HSE06 (partly with r2SCAN force constants) + T-matrix and Boltzmann transport run on cubic BN (#216), substitutional As on the B site (AsB), q = +1, S = 1/2, n_def = 1 × 10²⁰ cm⁻³, no scattering by free electrons or holes (remark: the same calculation in r2SCAN missed its lab check on dopants that give free carriers; the defect's scattering is probably a little low; leaves out scattering by the defect's spin or reorientation; from a small supercell, whose images affect the defect strongly) finished: mean phonon-defect scattering rate (3 THz) = 0.89 ns⁻¹, mean phonon-defect scattering rate (4 THz) = 3.6 ns⁻¹, mean phonon-defect scattering rate (6 THz) = 54 ns⁻¹, mean phonon-defect scattering rate (8 THz) = 610 ns⁻¹, mean phonon-defect scattering rate (12 THz) = 120 ns⁻¹, mean phonon-defect scattering rate (16 THz) = 120 ns⁻¹
HSE06 (partly with r2SCAN force constants) + T-matrix and Boltzmann transport run on monoclinic HfO₂ (#14), substitutional S on the O site (SO), 3-fold coordinated O site, q = 0, S off-center after relaxation, defect density 1e20 cm⁻³ (remark: the same calculation in r2SCAN missed its lab check; the host's anharmonic force constants fit less well than usual) finished: mean phonon-defect scattering rate (1.5 THz) = 2.2 ns⁻¹, mean phonon-defect scattering rate (2 THz) = 9.7 ns⁻¹, mean phonon-defect scattering rate (3 THz) = 57 ns⁻¹, mean phonon-defect scattering rate (4 THz) = 67 ns⁻¹, mean phonon-defect scattering rate (6 THz) = 100 ns⁻¹, mean phonon-defect scattering rate (8 THz) = 120 ns⁻¹